DFT results

With r2SCAN+U, we obtain for triclinic TaU3Tl2O12 [P-1, No. 2] an effective mass of electrons at an angle of 2° to [01−1] of 17 m_0 and an electron effective mass at 2° from the a axis of 45 m_0.
Calculations on Fe6CoIr [Cmmm] with DFT-r2SCAN yield an average volume per atom of 12.1 Å³ per atom.
Calculations on tetragonal CrHg2Rb2Br4 [I4/mmm, No. 139] with r2SCAN+rVV10 shifted to the HSE06 gap yield a n_o(589 nm) of 2.32 and a c-axis refractive index at 589 nm of 3.77.
Calculations on tetragonal Al3Pt4ScCa2 [P-4m2, No. 115] with DFT-r2SCAN yield a DOS(E_F) of 0.55 per eV per atom.